Relaxed structures from a DFT study of Si on O's site in MgZnO2 (Pmc21)

They can include metastable forms and reference structures, such as a clean host or a free molecule. Learned potentials proposed many of the starting structures, and made any amorphous part.

A periodic cell (Mg16O31SiZn16), relaxed in r2SCAN with forces of up to 0.18 eV/Å left:
64
Lattice="-6.5291 5.614 5.1527 -6.5291 5.614 -5.1527 -6.5291 -5.614 5.1527" pbc="T T T"
Mg -6.52 4.219 -2.747
Mg -9.758 4.67 -2.566
O -8.214 3.561 -2.08
O -4.83 3.599 -2.046
O -9.953 6.538 -2.046
Mg -6.493 0.946 -0.079
Zn -8.017 3.839 -0.113
Zn -4.991 3.81 -0.06
Mg -9.728 6.612 -0.09
Mg -13.04 1.014 0.035
Mg -9.69 0.958 -0.019
Zn -11.36 3.876 -0.016
Zn -11.298 9.318 0.031
Mg -3.294 0.943 0.064
O -8.09 1.911 0.496
O -4.92 1.903 0.542
O -9.699 4.736 0.537
O -13.029 10.309 0.484
O -13.022 4.672 0.608
O -11.412 7.434 0.563
O -11.277 1.931 0.76
O -6.52 4.617 0.908
Zn -8.014 1.973 2.447
Mg -6.533 -0.928 2.543
Si -11.264 1.906 2.476
Zn -4.982 1.901 2.514
Mg -9.667 4.676 2.492
Zn -14.692 7.292 2.544
Zn -11.373 7.339 2.542
Mg -9.854 -0.877 2.599
Zn -14.834 1.933 2.59
Mg -13.044 4.507 2.561
Mg -6.494 4.615 2.87
O -9.808 1.192 3.001
O -11.243 3.544 2.985
O -14.78 3.866 3.148
O -13.017 6.394 3.119
O -4.902 -1.823 3.18
O -8.191 -1.708 3.211
O -6.566 0.917 3.173
O -8.16 3.74 3.23
O -4.843 3.723 3.227
O -16.38 6.503 3.202
O -9.787 6.437 3.263
Zn -12.999 0.842 3.42
Mg -6.527 0.933 5.138
Mg -9.86 1.007 5.081
Zn -14.698 3.741 5.126
Zn -11.429 3.735 5.146
Zn -8.189 -1.8 5.195
Zn -8.211 3.709 5.186
O -8.179 -3.713 5.684
O -9.851 -0.846 5.674
O -8.189 1.811 5.704
O -13.03 4.691 5.71
O -11.476 1.879 5.764
O -9.825 4.665 5.764
O -16.292 4.756 5.803
Mg -13.175 0.934 6.028
O -14.805 1.967 5.963
Mg -9.865 -0.927 7.648
Zn -11.335 1.956 7.776
Zn -14.862 2.021 7.941
O -13.06 0.997 8.265

A periodic cell (Mg16O31SiZn16, charge +4), relaxed in r2SCAN with forces of up to 0.31 eV/Å left:
64
Lattice="-6.5291 5.614 5.1527 -6.5291 5.614 -5.1527 -6.5291 -5.614 5.1527" pbc="T T T"
Mg -9.664 4.731 -2.548
O -7.752 3.968 -2.196
O -5.175 3.967 -2.187
O -9.746 6.596 -1.93
Si -6.469 4.788 -1.563
Zn -11.097 9.398 -0.323
Mg -12.977 1.014 0.019
Mg -9.772 0.997 0.03
Zn -11.391 3.753 0.035
Mg -13.004 6.545 -0.018
Mg -9.794 6.674 0.039
O -12.989 10.231 -0.035
Mg -6.478 0.965 0.053
Mg -3.164 1.001 0.073
O -6.471 4.688 0.102
O -8.119 1.854 0.601
O -4.838 1.877 0.571
Zn -8.227 3.734 0.641
Zn -4.702 3.755 0.579
O -12.999 4.735 0.637
O -9.795 4.811 0.619
O -11.366 1.888 0.692
O -11.49 7.686 0.689
Mg -12.987 8.945 1.4
Mg -16.126 4.756 2.549
Mg -9.826 -0.928 2.557
Mg -6.484 -0.931 2.624
Zn -8.351 1.695 2.638
Zn -4.894 1.772 2.578
Zn -14.642 1.914 2.613
Zn -10.987 1.877 2.646
Mg -12.975 4.646 2.6
Mg -9.844 4.769 2.582
Zn -11.306 7.417 2.743
Zn -14.672 7.45 2.773
O -8.162 3.764 2.865
O -4.764 3.786 2.853
Mg -6.469 4.72 3.072
O -8.19 -1.77 3.187
O -4.78 -1.768 3.21
O -6.571 0.977 3.19
O -11.359 3.733 3.206
O -14.601 3.771 3.213
O -16.286 6.593 3.214
O -12.991 6.593 3.201
O -12.972 0.781 3.315
O -9.7 6.596 3.254
Zn -8.36 3.799 4.842
Zn -8.057 -1.861 5.157
Zn -14.595 3.822 5.196
Zn -11.384 3.824 5.189
Mg -9.64 1.113 5.291
Mg -12.993 1.178 5.363
O -9.665 -0.78 5.717
O -8.066 -3.721 5.805
O -14.695 1.942 5.778
O -11.297 1.944 5.786
O -16.273 4.739 5.752
O -12.988 4.732 5.812
O -9.719 4.737 5.776
O -7.96 2.085 5.869
Zn -14.643 1.975 7.758
Zn -11.36 1.994 7.768
O -12.995 1.039 8.273

A periodic cell (Mg16O31SiZn16, charge +3, atomic moments summing to 0.6 μB), relaxed in r2SCAN with forces of up to 0.25 eV/Å left:
64
Lattice="-6.5291 5.614 5.1527 -6.5291 5.614 -5.1527 -6.5291 -5.614 5.1527" pbc="T T T"
Mg -9.718 4.691 -2.544
O -8.022 3.734 -2.073
O -5.095 3.88 -2.039
Zn -6.541 5.538 -1.921
O -9.881 6.562 -1.938
Zn -11.278 9.454 -0.153
Mg -6.502 0.992 -0.014
Zn -11.406 3.843 0.002
Zn -8.133 3.833 -0.049
Zn -4.897 3.826 0.013
Mg -13.046 6.57 -0.003
Mg -9.861 6.675 0.035
Mg -9.757 0.976 0.061
Mg -3.227 0.997 0.104
O -13.038 10.297 0.387
O -8.139 1.931 0.523
O -4.884 1.936 0.53
O -13.025 4.718 0.635
O -9.78 4.766 0.578
O -6.522 4.786 0.602
O -11.549 7.653 0.752
O -11.374 1.892 0.871
Mg -13.056 8.924 1.765
Zn -8.055 1.934 2.481
Zn -4.921 1.87 2.522
Mg -9.774 4.664 2.525
Mg -9.88 -0.908 2.612
Mg -6.53 -0.943 2.574
Si -11.354 1.853 2.568
Mg -13.057 4.628 2.59
Mg -6.508 4.657 2.629
Zn -14.682 1.783 2.67
Zn -14.807 7.366 2.742
Zn -11.292 7.431 2.765
O -9.911 1.139 3.086
O -11.386 3.472 3.05
O -8.173 3.764 3.094
O -4.858 3.75 3.076
O -4.863 -1.832 3.204
O -8.214 -1.749 3.215
O -6.553 0.933 3.183
O -14.672 3.709 3.167
O -13.029 6.548 3.153
O -16.389 6.459 3.265
O -9.747 6.476 3.283
Zn -8.268 3.856 5.022
Mg -6.519 -4.638 5.136
Zn -8.138 -1.837 5.196
Mg -9.719 1.077 5.178
Zn -14.7 3.803 5.158
Zn -11.425 3.767 5.228
O -9.773 -0.814 5.68
O -13.036 4.725 5.728
O -8.101 -3.717 5.8
Mg -13.108 1.104 5.781
O -11.361 1.917 5.788
O -9.82 4.724 5.773
O -16.308 4.757 5.813
O -14.806 1.978 5.867
O -8.049 2.01 5.856
Mg -9.756 -0.987 7.655
Zn -11.347 1.938 7.782
Zn -14.768 1.993 7.854
O -13.053 0.993 8.219

A periodic cell (Mg40O79SiZn40), relaxed in r2SCAN with forces of up to 0.27 eV/Å left:
160
Lattice="13.0582 0 0 6.5291 5.614 -10.3053 6.5291 11.228 5.1527" pbc="T T T"
Si 8.411 7.575 -7.799
Zn 11.58 7.579 -7.771
Mg 13.127 10.337 -7.782
Mg 13.051 4.647 -7.721
Mg 16.293 4.623 -7.703
Mg 9.758 4.669 -7.72
Zn 17.657 7.449 -7.702
Zn 14.595 7.508 -7.728
Mg 19.611 10.201 -7.723
Mg 9.921 10.347 -7.719
Mg 16.343 10.297 -7.697
O 8.359 9.191 -7.289
O 9.786 6.757 -7.245
O 11.518 9.422 -7.15
O 13.016 6.502 -7.087
O 16.103 6.476 -7.083
O 17.959 9.337 -7.13
O 14.702 9.385 -7.146
O 19.619 12.07 -7.124
O 13.087 12.175 -7.132
O 16.325 12.168 -7.126
O 22.878 12.181 -7.128
Zn 6.581 6.592 -6.878
Zn 14.705 3.743 -5.157
Mg 13.085 12.189 -5.158
Mg 16.326 12.199 -5.154
Mg 19.593 12.17 -5.155
Mg 22.865 12.191 -5.157
Zn 14.727 14.976 -5.173
Zn 24.471 14.965 -5.176
Zn 4.893 3.726 -5.13
Zn 8.143 3.732 -5.114
Zn 11.444 3.74 -5.149
Mg 9.765 6.588 -5.149
Mg 13.054 6.554 -5.125
Mg 16.303 6.558 -5.132
Zn 8.172 9.318 -5.088
Zn 17.937 9.341 -5.14
Zn 11.483 9.363 -5.148
Zn 14.699 9.358 -5.144
Zn 17.971 14.966 -5.133
Zn 21.228 14.963 -5.128
O 9.794 4.721 -4.593
O 8.104 7.436 -4.551
O 11.401 7.473 -4.586
O 9.796 10.286 -4.601
O 19.612 10.277 -4.584
O 11.447 13.083 -4.565
O 17.968 13.083 -4.561
O 21.227 13.07 -4.57
O 13.072 4.687 -4.531
O 16.327 4.69 -4.524
O 14.67 7.48 -4.543
O 13.077 10.325 -4.531
O 16.326 10.33 -4.548
O 14.701 13.11 -4.545
O 13.075 15.914 -4.531
O 16.332 15.948 -4.523
O 19.599 15.925 -4.536
O 22.869 15.912 -4.525
O 6.518 4.561 -4.363
O 17.842 7.525 -4.395
Mg 6.407 6.492 -4.263
Mg 12.948 15.46 -2.652
Zn 4.897 1.828 -2.599
Zn 8.206 1.819 -2.573
Zn 14.704 1.848 -2.6
Mg 9.827 4.628 -2.602
Mg 13.076 4.635 -2.568
Mg 16.324 4.639 -2.565
Zn 11.456 7.459 -2.583
Zn 14.666 7.482 -2.563
Mg 9.8 10.228 -2.604
Mg 13.075 10.258 -2.56
Mg 16.325 10.29 -2.574
Mg 19.583 10.277 -2.59
Zn 11.379 12.949 -2.575
Zn 14.726 13.051 -2.553
Zn 17.957 13.114 -2.571
Zn 21.212 13.074 -2.578
Zn 11.471 1.851 -2.542
Zn 8.258 7.492 -2.487
Mg 6.549 4.479 -2.399
Zn 17.787 7.561 -2.412
O 6.507 6.492 -2.14
O 11.45 3.739 -1.977
O 14.702 3.717 -1.962
O 9.827 6.49 -1.967
O 13.059 6.5 -1.954
O 11.432 9.343 -2.006
O 8.153 9.36 -2.004
O 14.711 9.361 -1.978
O 9.745 12.064 -1.978
O 13.07 12.131 -1.961
O 19.574 12.137 -1.982
O 11.303 14.806 -1.954
O 21.186 14.942 -1.985
O 14.679 14.968 -1.963
O 17.921 15.014 -1.987
O 4.852 3.693 -1.945
O 8.245 3.696 -1.946
O 16.263 6.486 -1.903
O 17.959 9.421 -1.94
O 16.35 12.145 -1.946
Mg 6.54 6.588 -0.093
Mg 3.371 0.934 -0.029
Mg 6.576 0.935 -0.029
Mg 9.81 0.932 0.006
Zn 4.919 3.746 0.021
Zn 8.241 3.728 0.037
Zn 11.441 3.742 0.006
Zn 14.752 3.845 -0.024
Mg 9.824 6.557 0.013
Mg 13.068 6.555 0.019
Zn 11.44 9.348 -0.003
Zn 8.167 9.381 0.013
Zn 14.703 9.358 0.013
Mg 9.791 12.157 -0.011
Mg 13.069 12.17 0.017
Mg 16.347 12.18 0.024
Mg 19.595 12.193 -0.016
Mg 13.089 0.966 0.108
Mg 16.323 6.589 0.051
Zn 17.971 9.406 0.051
O 6.572 4.723 0.531
O 8.167 7.471 0.524
O 17.987 7.486 0.548
O 8.182 1.847 0.597
O 4.962 1.861 0.578
O 11.43 1.861 0.631
O 3.315 4.717 0.638
O 9.839 4.702 0.644
O 13.101 4.664 0.625
O 11.445 7.466 0.598
O 14.688 7.473 0.613
O 9.807 10.294 0.607
O 13.064 10.296 0.606
O 16.324 10.312 0.632
O 19.613 10.341 0.64
O 11.419 13.051 0.584
O 14.709 13.07 0.596
O 17.978 13.092 0.617
O 21.23 13.082 0.585
O 1.824 1.924 0.808
Zn 8.177 7.503 2.531
Zn 4.941 7.505 2.555
Zn 11.456 7.465 2.586
Zn 14.68 7.493 2.596
Mg 6.554 10.31 2.613
Mg 9.82 10.251 2.569
Mg 13.069 10.255 2.575
Mg 16.33 10.258 2.592
O 8.179 9.372 3.159
O 11.444 9.35 3.181
O 14.698 9.364 3.187
O 17.981 9.376 3.159
O 9.792 12.119 3.19
O 13.073 12.131 3.165
O 16.366 12.119 3.199
O 19.64 12.164 3.296

A periodic cell (Mg40O79SiZn40, charge +2), relaxed in r2SCAN with forces of up to 0.21 eV/Å left:
160
Lattice="13.0582 0 0 6.5291 5.614 -10.3053 6.5291 11.228 5.1527" pbc="T T T"
Si 8.387 7.406 -7.848
Zn 11.589 7.587 -7.799
Mg 9.734 4.678 -7.735
Mg 13.064 4.666 -7.729
Mg 16.363 4.651 -7.707
Zn 14.634 7.516 -7.742
Mg 19.582 10.152 -7.726
Mg 9.843 10.272 -7.711
Mg 13.096 10.325 -7.744
Mg 16.331 10.271 -7.71
Zn 17.856 7.348 -7.584
Zn 6.636 5.853 -7.48
O 8.25 9.014 -7.292
O 9.817 6.736 -7.245
O 13.029 6.522 -7.103
O 16.138 6.503 -7.091
O 17.937 9.299 -7.123
O 11.477 9.412 -7.134
O 14.685 9.389 -7.124
O 19.622 12.04 -7.13
O 22.876 12.129 -7.091
O 13.081 12.182 -7.104
O 16.312 12.154 -7.087
Zn 4.91 3.741 -5.226
Zn 11.446 3.745 -5.16
Zn 14.701 3.75 -5.17
Zn 8.122 3.757 -5.164
Mg 9.786 6.599 -5.156
Mg 13.079 12.186 -5.151
Mg 19.588 12.169 -5.159
Zn 17.994 14.981 -5.155
Zn 14.772 15.056 -5.211
Zn 24.413 15.06 -5.208
Mg 13.054 6.568 -5.139
Mg 16.26 6.566 -5.137
Zn 8.161 9.315 -5.088
Zn 11.471 9.361 -5.146
Zn 14.686 9.357 -5.138
Zn 17.892 9.371 -5.142
Mg 9.839 12.212 -5.126
Mg 16.274 12.238 -5.118
Zn 21.217 14.97 -5.132
Mg 6.383 6.57 -4.928
O 9.783 4.716 -4.63
O 16.339 4.683 -4.566
O 8.109 7.434 -4.604
O 11.41 7.482 -4.573
O 9.786 10.296 -4.595
O 19.598 10.275 -4.595
O 17.948 13.098 -4.567
O 21.234 13.076 -4.571
O 6.511 4.672 -4.518
O 13.066 4.695 -4.545
O 14.652 7.496 -4.521
O 17.838 7.526 -4.475
O 13.061 10.341 -4.523
O 16.289 10.366 -4.52
O 11.513 13.181 -4.467
O 13.082 15.945 -4.455
O 19.598 15.943 -4.549
O 16.358 15.973 -4.545
O 22.838 15.954 -4.541
O 14.609 13.218 -4.418
Mg 12.998 14.501 -3.124
Zn 4.918 1.86 -2.625
Zn 8.19 1.863 -2.594
Zn 14.704 1.862 -2.603
Mg 6.532 4.607 -2.552
Mg 9.813 4.643 -2.626
Mg 13.072 4.647 -2.574
Mg 16.334 4.645 -2.599
Zn 8.158 7.422 -2.569
Zn 11.455 7.466 -2.574
Mg 9.76 10.163 -2.601
Mg 16.346 10.236 -2.554
Mg 13.073 10.28 -2.555
Mg 19.576 10.252 -2.595
Zn 17.998 13.129 -2.583
Zn 21.175 13.097 -2.583
Zn 11.469 1.866 -2.537
Zn 14.675 7.482 -2.541
Zn 17.898 7.475 -2.503
Zn 11.214 12.857 -2.459
Zn 14.877 12.977 -2.415
O 4.889 3.724 -1.996
O 8.191 3.742 -2.007
O 14.707 3.73 -1.975
O 11.437 3.753 -1.981
O 6.505 6.499 -2.015
O 9.806 6.512 -2.005
O 8.126 9.301 -2.024
O 11.434 9.361 -2.002
O 14.698 9.376 -1.967
O 17.969 9.352 -1.96
O 19.572 12.123 -1.989
O 13.07 12.217 -2.002
O 11.38 14.762 -2.039
O 14.594 14.981 -2.03
O 17.912 15.018 -2.004
O 21.219 14.959 -2.004
O 13.057 6.509 -1.941
O 16.288 6.497 -1.937
O 9.64 11.99 -1.935
O 16.444 12.091 -1.898
Mg 3.396 0.962 -0.069
Mg 6.586 0.956 -0.054
Mg 9.817 0.994 0.023
Zn 11.43 3.741 0.014
Zn 4.937 3.775 -0.024
Zn 8.195 3.762 -0.01
Zn 14.754 3.843 -0.029
Mg 13.068 6.546 0.035
Mg 6.539 6.578 -0.034
Mg 9.809 6.56 -0.023
Mg 16.334 6.58 0.024
Zn 11.436 9.328 -0.002
Zn 14.708 9.348 0.019
Zn 8.162 9.354 -0.025
Zn 17.977 9.363 0.023
Mg 9.76 12.139 0.037
Mg 13.065 12.183 0.012
Mg 19.593 12.18 -0.02
Mg 13.102 0.991 0.061
Mg 16.38 12.163 0.078
O 4.974 1.887 0.549
O 11.41 13.068 0.542
O 14.718 13.09 0.547
O 8.172 1.889 0.576
O 11.466 1.871 0.646
O 3.312 4.711 0.64
O 6.557 4.718 0.59
O 9.816 4.707 0.622
O 13.1 4.654 0.622
O 8.173 7.469 0.56
O 11.434 7.452 0.605
O 14.698 7.463 0.615
O 17.976 7.474 0.595
O 9.799 10.267 0.598
O 13.063 10.304 0.58
O 16.338 10.289 0.635
O 19.609 10.319 0.61
O 17.995 13.104 0.624
O 21.21 13.093 0.585
O 1.834 1.925 0.755
Zn 8.182 7.486 2.534
Zn 11.449 7.434 2.594
Zn 4.914 7.483 2.574
Zn 14.7 7.46 2.602
Mg 9.827 10.242 2.554
Mg 13.072 10.244 2.556
Mg 6.551 10.292 2.572
Mg 16.319 10.268 2.595
O 9.809 12.126 3.146
O 13.079 12.129 3.128
O 11.447 9.332 3.166
O 14.698 9.342 3.181
O 8.178 9.37 3.16
O 17.976 9.375 3.163
O 16.35 12.145 3.188
O 19.639 12.145 3.262

A periodic cell (Mg40O79SiZn40, charge +4), relaxed in r2SCAN:
160
Lattice="13.0582 0 0 6.5291 5.614 -10.3053 6.5291 11.228 5.1527" pbc="T T T"
O 8.14 7.4 -9.388
Mg 9.745 4.646 -7.763
Mg 16.397 4.672 -7.768
Zn 11.509 7.546 -7.78
Zn 17.758 7.591 -7.777
Mg 13.057 10.288 -7.79
Mg 13.078 4.668 -7.74
Si 8.137 7.384 -7.708
Zn 14.662 7.495 -7.737
Mg 9.795 10.235 -7.697
Mg 19.562 10.232 -7.702
Mg 16.292 10.316 -7.7
O 9.554 6.652 -7.194
O 8.121 8.989 -7.224
O 13.06 12.151 -7.151
O 13.028 6.534 -7.124
O 16.32 6.525 -7.114
O 11.431 9.367 -7.141
O 14.67 9.369 -7.146
O 17.93 9.368 -7.108
O 19.609 12.093 -7.118
O 22.868 12.108 -7.111
O 16.285 12.186 -7.1
Zn 6.675 5.374 -6.887
Zn 14.823 15.032 -5.356
Zn 24.378 15.04 -5.346
Zn 4.868 3.75 -5.172
Zn 11.463 3.75 -5.16
Zn 14.694 3.756 -5.179
Mg 13.067 12.179 -5.2
Mg 19.589 12.21 -5.151
Zn 17.991 14.994 -5.173
Zn 21.203 14.992 -5.168
Zn 8.221 3.712 -5.142
Mg 9.8 6.602 -5.123
Mg 13.065 6.574 -5.147
Mg 16.3 6.588 -5.139
Zn 11.462 9.367 -5.142
Zn 14.678 9.37 -5.146
Zn 17.901 9.419 -5.112
Mg 9.857 12.253 -5.136
Mg 16.263 12.262 -5.125
Zn 8.176 9.389 -5.025
O 13.078 15.846 -4.757
O 6.552 4.794 -4.732
O 9.798 4.72 -4.61
O 16.339 4.703 -4.57
O 11.43 7.487 -4.587
O 14.677 7.496 -4.558
O 19.594 10.316 -4.576
O 9.812 10.355 -4.584
O 17.937 13.117 -4.571
O 21.248 13.108 -4.579
O 22.852 15.946 -4.577
O 16.336 15.956 -4.559
O 19.593 15.953 -4.553
O 13.079 4.704 -4.548
O 8.23 7.533 -4.502
O 17.874 7.549 -4.513
O 13.056 10.353 -4.539
O 16.277 10.386 -4.532
O 11.544 13.233 -4.433
O 14.577 13.24 -4.425
Mg 6.516 6.716 -4.344
Mg 13.083 14.496 -3.393
Zn 4.875 1.842 -2.607
Zn 8.176 1.84 -2.586
Zn 11.451 1.864 -2.57
Zn 14.671 1.852 -2.611
Mg 6.534 4.557 -2.608
Mg 9.827 4.643 -2.612
Mg 13.068 4.644 -2.574
Mg 16.295 4.631 -2.596
Zn 11.477 7.49 -2.579
Zn 14.654 7.496 -2.568
Mg 9.795 10.274 -2.584
Mg 13.062 10.3 -2.57
Mg 16.33 10.272 -2.558
Mg 19.578 10.303 -2.577
Zn 21.186 13.14 -2.604
Zn 18.003 13.15 -2.594
Zn 8.309 7.54 -2.463
Zn 17.783 7.538 -2.485
Zn 11.299 13.017 -2.423
Zn 14.839 12.977 -2.414
O 6.524 6.521 -2.24
O 14.56 15.033 -2.053
O 11.649 15.114 -2.063
O 4.883 3.733 -2.036
O 8.185 3.738 -2.039
O 11.437 3.74 -1.982
O 9.854 6.5 -1.976
O 16.262 6.483 -1.951
O 8.155 9.403 -2.002
O 11.43 9.38 -2.014
O 14.687 9.384 -1.993
O 17.965 9.386 -1.982
O 13.061 12.238 -1.986
O 19.592 12.175 -1.989
O 17.925 15.04 -2
O 21.276 15.013 -2.011
O 14.688 3.709 -1.937
O 13.061 6.508 -1.949
O 9.721 12.135 -1.949
O 16.429 12.135 -1.919
Mg 6.527 6.555 -0.162
Mg 13.035 0.902 0.028
Mg 3.282 0.963 -0.016
Mg 6.53 0.967 -0.039
Mg 9.779 0.969 -0.039
Zn 8.177 3.749 -0.02
Zn 4.887 3.757 -0.04
Zn 11.415 3.751 -0.011
Zn 14.674 3.802 0.003
Mg 9.824 6.544 -0.003
Mg 16.294 6.535 0.018
Mg 13.054 6.551 0.027
Zn 11.437 9.329 -0.016
Zn 14.683 9.325 -0.003
Zn 8.162 9.379 0.008
Zn 17.967 9.361 0.019
Mg 9.762 12.172 0.023
Mg 13.06 12.173 0.018
Mg 19.591 12.195 -0.02
Mg 16.375 12.161 0.057
O 6.523 4.708 0.521
O 17.966 7.435 0.49
O 8.148 7.451 0.466
O 11.418 13.111 0.532
O 14.707 13.088 0.547
O 11.437 1.844 0.615
O 4.885 1.874 0.575
O 8.158 1.87 0.579
O 3.246 4.65 0.645
O 9.796 4.681 0.628
O 13.057 4.656 0.647
O 11.429 7.462 0.609
O 14.686 7.452 0.609
O 9.813 10.305 0.568
O 13.057 10.306 0.576
O 16.314 10.286 0.574
O 19.591 10.329 0.59
O 17.981 13.114 0.6
O 21.213 13.111 0.581
Zn 4.9 7.431 2.477
Zn 8.148 7.461 2.457
Mg 9.832 10.269 2.521
Mg 13.063 10.256 2.549
Mg 16.296 10.257 2.526
Zn 11.435 7.471 2.596
Zn 14.698 7.475 2.592
Mg 6.53 10.28 2.561
O 8.189 9.346 3.034
O 17.936 9.324 3.04
O 13.05 12.146 3.133
O 16.337 12.129 3.147
O 11.437 9.361 3.158
O 14.687 9.356 3.158
O 9.773 12.14 3.183
O 19.606 12.148 3.227

A periodic cell (Mg40O79SiZn40, charge -1, atomic moments summing to 0.5 μB), relaxed in r2SCAN:
160
Lattice="13.0582 0 0 6.5291 5.614 -10.3053 6.5291 11.228 5.1527" pbc="T T T"
Zn 8.287 7.523 -7.818
Zn 17.813 7.538 -7.803
Mg 13.053 10.288 -7.779
Mg 9.767 4.665 -7.704
Mg 13.059 4.65 -7.704
Mg 16.351 4.663 -7.703
Zn 11.486 7.498 -7.732
Zn 14.628 7.498 -7.733
Mg 19.583 10.206 -7.719
Mg 9.82 10.308 -7.697
Mg 16.284 10.315 -7.699
O 11.451 9.389 -7.15
O 14.657 9.389 -7.152
O 9.926 6.539 -7.139
O 13.057 6.512 -7.104
O 16.183 6.535 -7.137
O 17.883 9.445 -7.116
O 21.278 9.435 -7.119
O 13.053 12.141 -7.138
O 19.583 12.104 -7.103
O 16.3 12.181 -7.112
O 22.862 12.176 -7.114
Si 6.523 6.494 -6.888
Zn 4.962 3.764 -5.159
Zn 8.104 3.765 -5.156
Mg 9.739 6.576 -5.185
Mg 16.376 6.576 -5.183
Zn 8.135 9.291 -5.159
Zn 11.418 9.332 -5.155
Zn 14.697 9.329 -5.156
Zn 17.973 9.295 -5.157
Mg 13.058 12.138 -5.159
Zn 14.732 14.922 -5.161
Zn 24.444 14.92 -5.163
Zn 11.401 3.746 -5.144
Zn 14.716 3.747 -5.145
Mg 13.057 6.554 -5.149
Mg 19.587 12.139 -5.135
Mg 22.836 12.147 -5.143
Mg 16.335 12.151 -5.141
Zn 17.966 14.952 -5.12
Zn 21.215 14.952 -5.121
O 9.765 4.701 -4.559
O 13.059 4.682 -4.561
O 16.355 4.699 -4.561
O 14.701 7.45 -4.562
O 11.412 7.451 -4.563
O 11.424 13.036 -4.564
O 14.69 13.038 -4.561
O 13.058 15.83 -4.613
O 9.789 10.281 -4.54
O 13.057 10.273 -4.542
O 16.321 10.285 -4.538
O 19.586 10.279 -4.512
O 17.961 13.063 -4.549
O 21.214 13.063 -4.549
O 16.326 15.901 -4.541
O 19.59 15.913 -4.531
O 22.852 15.901 -4.539
Mg 6.519 6.473 -4.367
O 8.216 7.5 -4.361
O 17.888 7.509 -4.349
O 6.531 4.501 -4.24
Mg 13.063 15.446 -2.688
Zn 4.893 1.851 -2.606
Zn 8.167 1.852 -2.603
Mg 9.784 4.649 -2.589
Mg 16.326 4.648 -2.591
Mg 13.055 4.654 -2.594
Zn 11.425 7.449 -2.586
Zn 14.689 7.449 -2.586
Mg 9.776 10.225 -2.571
Mg 13.058 10.207 -2.576
Mg 16.34 10.227 -2.57
Zn 11.381 12.947 -2.57
Zn 14.742 12.949 -2.566
Zn 17.965 13.089 -2.555
Zn 21.218 13.087 -2.554
Zn 11.432 1.86 -2.512
Zn 14.682 1.858 -2.512
Mg 19.587 10.269 -2.546
Zn 8.262 7.522 -2.407
Zn 17.848 7.524 -2.395
Mg 6.526 4.509 -2.309
O 6.526 6.498 -2.054
O 11.423 3.769 -2.011
O 14.687 3.768 -2.014
O 13.056 6.519 -1.962
O 11.414 9.331 -1.978
O 14.702 9.331 -1.977
O 13.06 12.072 -1.976
O 11.368 14.806 -1.989
O 14.753 14.807 -1.986
O 17.948 14.966 -1.985
O 21.228 14.964 -1.985
O 4.823 3.692 -1.91
O 8.228 3.694 -1.909
O 9.833 6.49 -1.896
O 16.277 6.487 -1.893
O 8.146 9.39 -1.895
O 17.969 9.393 -1.892
O 9.749 12.073 -1.944
O 16.374 12.075 -1.944
O 19.59 12.138 -1.937
Mg 3.304 0.926 -0.022
Mg 6.529 0.933 -0.016
Mg 9.756 0.927 -0.016
Zn 11.414 3.776 -0.023
Zn 14.687 3.777 -0.026
Mg 6.526 6.579 -0.038
Mg 13.055 6.564 0.013
Zn 11.429 9.35 0.011
Zn 14.69 9.351 0.012
Mg 9.783 12.176 0.028
Mg 13.06 12.17 0.001
Mg 16.337 12.177 0.027
Mg 19.588 12.201 0.037
Zn 4.829 3.712 0.059
Zn 8.21 3.715 0.06
Mg 9.811 6.57 0.058
Mg 16.298 6.567 0.061
Zn 8.147 9.394 0.086
Zn 17.968 9.394 0.088
Mg 13.059 0.967 0.165
O 1.721 1.904 0.475
O 11.34 1.903 0.489
O 6.521 4.696 0.532
O 4.921 1.837 0.588
O 8.136 1.838 0.588
O 9.79 4.714 0.65
O 13.052 4.696 0.608
O 8.149 7.473 0.575
O 11.437 7.478 0.623
O 14.672 7.479 0.623
O 17.96 7.473 0.575
O 9.81 10.301 0.631
O 13.059 10.299 0.613
O 16.307 10.302 0.633
O 11.425 13.069 0.574
O 14.694 13.069 0.576
O 17.956 13.093 0.63
O 21.221 13.093 0.628
O 3.254 4.712 0.651
O 19.587 10.343 0.696
Zn 4.901 7.486 2.576
Zn 8.143 7.488 2.575
Zn 11.443 7.464 2.613
Zn 14.663 7.466 2.611
Mg 9.813 10.25 2.592
Mg 13.058 10.258 2.582
Mg 16.302 10.252 2.594
Mg 6.528 10.304 2.676
O 11.439 9.35 3.192
O 8.171 9.358 3.16
O 14.677 9.35 3.192
O 17.943 9.357 3.158
O 9.807 12.114 3.164
O 13.058 12.132 3.169
O 16.308 12.115 3.17
O 19.585 12.161 3.284
